Compound; Space group; System; experimental value; Theory; Remark; Result
orthorhombic CaHg; Cmmm; Ga_Hg, doped at 1 in 16, biaxially strained by +1% in the (110) plane; -; vdW-DF-cx; -; average DOS within approximately ±0.4 eV of the Fermi level 0.591 states/eV per atom
monoclinic Ta₄AsP₃; C2; -; -; PBE; -; "density ρ 11.35 g/cm³; average nearest-neighbour interatomic distance 2.542 Å; unit-cell edge length a 4.766 Å; b 11.48 Å; lattice constant c 4.765 Å; conventional unit-cell parameter β 90.33 degrees"
Mo; -; (001) slab, thickness t = 9.4 Å; Mo (Im-3m): mean surface energy = 1.96 J/m² (at melting point); PBEsol; -; surface energy per unit area 3.51 J/m^2
B2 YCu; -; (110) slab, thickness t = 7.3 Å; -; LDA; doubtful: it includes the strain energy of another functional's geometry; surface energy per unit area 1.31 J/m^2
rhombohedral Ag; R3̄m; (112̄0) slab, thickness t = 7.2 Å; Ag (Fm-3m): mean surface energy = 1.14 J/m² (crystal-vapor); MACE-MPA-0 (machine-learned potential); -; surface energy per unit area 0.83 J/m^2
WVS2Se2; P-6m2; P substituting for Se, 1 in 8; -; PBE; doubtful: it includes the strain energy of another functional's geometry; substitution energy 1.30 eV
In3P2Sb; I-4m2; -; -; r²SCAN; -; cell volume per atom 28.7 Å3/atom
monoclinic Fe₃PtPd₄Ni₄; Pm; -; -; EAM (force field); -; "arithmetic mean of the Voigt and Reuss shear moduli 47.90 GPa; VRH Young's modulus 130.5 GPa; Poisson's ratio νH in the Hill approximation 0.362"
beta-Ge₃N₄; -; (0001) slab, thickness t = 4.7 Å; -; WC; -; electron affinity (EA) 5.76 eV
TiTaRu2; P4/mmm; Zr substituting for Ti, 1 in 8; -; PBEsol; -; average DOS within approximately ±0.4 eV of the Fermi level 0.961 states/eV per atom
orthorhombic TiNbSi₄; Amm2; (010) slab, thickness t = 3.6 Å; -; PBE; -; average DOS within approximately ±0.2 eV of the Fermi level 0.986 states/eV per atom
beta-GaS; P63/mmc; sheet, 4 layers; -; PBE+D3(BJ); -; me* 0.49 mₑ